Task: estimate the r²SCAN result for recoil-free γ-ray resonance absorption by gold-197 in PtCu14Au intermetallic (Amm2).
Answer: Au quadrupole splitting -2.12 mm/s, EFG tensor eigenvalue Vzz for Au -19.9 ×10²¹ V/m² and ηQ(Au) 0.20

Q: What does r²SCAN give for recoil-free γ-ray resonance absorption by iridium-193 in BaNiIrGe2 (barium nickel iridium germanide) (I-4m2)?
A: The Ir quadrupole splitting is 0.56 mm/s, the EFG tensor eigenvalue Vzz for Ir is 3.66 ×10²¹ V/m² and the ηQ(Ir) is 0.00.